Calculated properties

formula; space group; case; theory; remark; result
monoclinic hafnium dioxide; P2₁/c, no. 14; C_O, charge -1, spin 1/2, on the O site with 4 Hf at a mean 2.20 Å, about C1 symmetry, nucleus: O with 4 Hf at 2.13 to 2.27 Å, 2.66 Å from the atom with the most spin; PBEsol on HSE06 geometries; this charge is never the stable one; "isotropic part of the ¹⁷O hyperfine tensor -5.77 MHz; ¹⁷O dipolar hyperfine coupling T (A∥ = a_iso + 2T) -4.77 MHz; eQV_zz/h at the ¹⁷O nucleus -0.73 MHz; integrated spin magnetization in the atom's Voronoi volume 0.029 electrons"
alpha-quartz silicon dioxide; -; Sc_Si, charge 0, spin 1/2, about C1 symmetry, nucleus: O with 1 Si at 1.59 Å and 1 Sc at 1.91 Å, 2.94 Å from the atom with the most spin; PBEsol on HSE06 geometries; HSE06, which gave the structure, may spread the hole too far; "isotropic part of the ¹⁷O hyperfine tensor -8.68 MHz; ¹⁷O dipolar hyperfine coupling T (A∥ = a_iso + 2T) -20.9 MHz; integrated spin magnetization in the atom's Voronoi volume 0.140 electrons"